Computed values

crystal  space group  theory  result
Y2Ni3PtIn2  #156  r2SCAN  occupation n_4d per Y atom 2.2; Y 4d-band center vs. EF (occupied states) -2.41 eV; occupation n_3d per Ni atom 8.9; Ni 3d-band center vs. EF (occupied states) -1.50 eV; occupation n_5d per Pt atom 9.0; Pt 5d-band center vs. EF (occupied states) -3.43 eV
Sr2Pd6GeBi  #12  r2SCAN  occupation n_6s per Bi atom 1.7; Bi 6s-band center vs. EF (occupied states) -11.63 eV; occupation n_6p per Bi atom 3.7; Bi 6p-band center vs. EF (occupied states) -3.09 eV
La2AgAu3In4  P-4m2  r2SCAN  occupation n_5d per La atom 2.0; La 5d-band center vs. EF (occupied states) -2.04 eV; occupation n_4f per La atom 0.1; La 4f-band center vs. EF (occupied states) -1.49 eV; occupation n_4d per Ag atom 9.7; Ag 4d-band center vs. EF (occupied states) -5.00 eV
ramsdellite MnO2  Pnma  r2SCAN+U  occupation n_3d per Mn atom 4.8; occupied Mn 3d band centre relative to the VBM -4.04 eV; occupation n_2p per O atom 4.9; occupied O 2p band centre relative to the VBM -3.13 eV